According to transition-state theory on r²SCAN+rVV10 (no better than guessing on published processes), the initial uptake of HfCl4 with no inhibitor on hydrogen-terminated germanium (100) (2×1, one hydrogen per dimer atom) compared to amorphous SiO2 with 4.1 OH groups per square nanometer (10 Pa precursor partial pressure) (remark: this method missed its lab check on sticking probabilities; first steps on ideal surfaces, not a film's selectivity; one patch of a glass that a learned potential made; the limits are for a further step that takes 1 s or no time; the slab has a lower form; this approach missed its lab check on selectivity) has a lower bound of the common logarithm of the H-terminated Ge to SiO2 uptake-rate ratio at T = 150 °C of -15.3, a lower bound of the common logarithm of the H-terminated Ge to SiO2 uptake-rate ratio at T = 250 °C of -13.0, a lower bound of the common logarithm of the H-terminated Ge to SiO2 uptake-rate ratio at T = 350 °C of -11.4, a high end of the range of log10(rate of uptake on Ge with H termination / rate on SiO2) at 150 °C of -13.3, a high end of the range of log10(rate of uptake on Ge with H termination / rate on SiO2) at 250 °C of -11.5 and a high end of the range of log10(rate of uptake on Ge with H termination / rate on SiO2) at 350 °C of -10.3.